Simulation summary

| Crystal | Space group | Theory | Result |
|---|---|---|---|
| Sc4AuAl12 | Im-3m | r²SCAN | nearest neighbours (Au–Al) 2.51 Å; nearest neighbours (Al–Al) 2.70 Å; nearest neighbours (Sc–Al) 2.98 Å |
| aluminum tantalate (AlTaO₄) | Cmmm | r²SCAN | electron density of states mass 1.3 m_e; effective density of conduction states at 300 K 3.7e+19 per cm³; distance to the next conduction band 2.11 eV; hole mass 1.7 m_e; hole density of states mass 1.7 m_e; effective density of valence states at 300 K 5.5e+19 per cm³ |
| TbRhSb | Pnma | r²SCAN | plasma frequency 3.52 eV; rms Fermi velocity 4.67 ×10⁵ m/s; resistivity times mean free path 19.5 ×10⁻¹⁶ Ω m²; lowest plasma frequency 2.72 eV; highest plasma frequency 4.45 eV; resistivity times mean free path along best axis 12.0 ×10⁻¹⁶ Ω m² |
| SrB₂S₄ | P2₁/c | GW (G0W0 from r2SCAN) | theoretical band gap 4.50 eV |
| Mg₄Rh₃ | I4/mmm | r²SCAN | mean Bader basin volume (Mg) 5.9 Å³; mean Bader basin volume (Rh) 28.6 Å³ |
| C₃₄H₂₈Cl₄Cu₂N₂O₈ | P-1 | r2SCAN+rVV10 | hole mass (along a) 1.1 m_e |
| MgIn2Sn5 | Imm2 | r²SCAN | states at Fermi level with spin-orbit coupling 0.50 per eV per atom |
| Ta₂Pd₉Au | P4/mmm | r²SCAN | field gradient Vzz (Ta) -0.92 ×10²¹ V/m²; field gradient's asymmetry (Ta) 0.00; quadrupole coupling size (Ta) 70.6 MHz; highest NQR line (Ta) 15.1 MHz |